DFT results

Compound & Method & Remark & Result & experiment \\
\hline
Ge/Si on Si0.64Ge0.36(001) & HSE06+SOC & - & ΔEc (second layer relative to the first layer) -0.616 eV; ΔEv (first layer relative to the second layer) 0.864 eV; theoretical energy gap of the first layer 0.640 eV; theoretical energy gap of the second layer 0.887 eV & the interface of Si with Ge: conduction band offset = 0.24 eV (in size, 298 K, n-Ge on p-Si heterojunction, capacitance-voltage), valence band offset = 0.228 eV (in size, 298 K, n-Ge on p-Si heterojunction, capacitance-voltage) \\
interface of InAs with Al0.625Ga0.375Sb, coherently strained to (001)-oriented AlSb & HSE06+SOC & - & ΔEc (second layer relative to the first layer) 1.39 eV; ΔEv (first layer relative to the second layer) -0.277 eV; theoretical energy gap of the first layer 0.175 eV; theoretical energy gap of the second layer 1.29 eV & - \\
interface of Sr0.5Pb0.5SnO3 with SrSnO3, coherently strained to (001)-oriented Sr0.5Pb0.5SnO3 & a dielectric-dependent hybrid+SOC & this method failed a lab check: barrier for electrons & ΔEc (second layer relative to the first layer) -0.128 eV & - \\
interface of Si0.6875Ge0.3125 with Si0.9375Sn0.0625, coherently strained to (110)-oriented Si0.6875Ge0.3125 & HSE06+SOC & - & ΔEc (second layer relative to the first layer) -0.131 eV; ΔEv (first layer relative to the second layer) 0.0736 eV; theoretical energy gap of the first layer 1.02 eV; theoretical energy gap of the second layer 0.964 eV & - \\
interface of InP with MgS, coherently strained to (110)-oriented In0.75Ga0.25P & HSE06+SOC & this method failed a lab check: barrier for electrons & ΔEc (second layer relative to the first layer) 0.742 eV & - \\
interface of GaSb with In0.1875Ga0.8125As0.4375Sb0.5625, coherently strained to (001)-oriented GaSb & HSE06+SOC & - & ΔEc (second layer relative to the first layer) -0.443 eV; ΔEv (first layer relative to the second layer) 0.0932 eV; theoretical energy gap of the first layer 0.589 eV; theoretical energy gap of the second layer 0.240 eV & - \\
In0.5Al0.5As/In0.6875Al0.3125As on InAs(110) & HSE06+SOC & - & ΔEc (second layer relative to the first layer) -0.133 eV; ΔEv (first layer relative to the second layer) -0.0364 eV; theoretical energy gap of the first layer 0.816 eV; theoretical energy gap of the second layer 0.647 eV & - \\
interface of GaN with In0.125Al0.1875Ga0.6875N, coherently strained to (10−10)-oriented In0.125Al0.1875Ga0.6875N & HSE06+SOC & - & ΔEc (second layer relative to the first layer) -0.111 eV; theoretical energy gap of the first layer 3.10 eV & - \\
interface of InP with Hg0.375Zn0.625S0.0625Se0.9375, coherently strained to (110)-oriented InP & HSE06+SOC & this method failed a lab check: barrier for electrons & ΔEc (second layer relative to the first layer) -0.423 eV & - \\
interface of CdTe with Zn0.125Cd0.875Te, coherently strained to (001)-oriented CdTe & HSE06+SOC & - & ΔEc (second layer relative to the first layer) 0.0344 eV; ΔEv (first layer relative to the second layer) -0.0307 eV; theoretical energy gap of the first layer 1.27 eV; theoretical energy gap of the second layer 1.27 eV & - \\
interface of CdSe with Zn0.75Cd0.25Te, coherently strained to (001)-oriented ZnTe & HSE06+SOC & - & ΔEc (second layer relative to the first layer) 1.18 eV; ΔEv (first layer relative to the second layer) -0.842 eV; theoretical energy gap of the first layer 1.38 eV; theoretical energy gap of the second layer 1.71 eV & - \\
interface of Si with Si0.6875Ge0.3125, coherently strained to (001)-oriented Si0.6875Ge0.3125 & HSE06+SOC & - & ΔEc (second layer relative to the first layer) 0.252 eV; ΔEv (first layer relative to the second layer) -0.170 eV; theoretical energy gap of the first layer 0.918 eV; theoretical energy gap of the second layer 1.00 eV & - \\